First-principles data

HoPtSb (F-43m) by HSE06 (remark: 4f levels left out) -> computed energy band gap 0.73 eV
CrSb2S4Br (C2/m) by r²SCAN -> computed energy band gap 1.28 eV
Er2CI2 (P-3m1) by HSE06 (remark: 4f levels left out) -> computed direct gap E_g^dir 1.65 eV, computed band gap including spin-orbit coupling 0.87 eV
(0001)-oriented Hf2TiN surface (P6_3/mmc) by r²SCAN (remark: on the Hf side of (0001), nearest to Hf) -> dissociation barrier of adsorbed H2O (r2SCAN) 0.18 eV, energy of the H2O dissociation transition state with the r2SCAN functional -0.702 eV